Computed values

formula & space group & theory & mean distance d$_{avg}$ of the 14 nearest atoms from the Gd site [angstrom] \\
\hline
GdCoC$_2$ & Cc & DFT (PBEsol) & 2.775 \\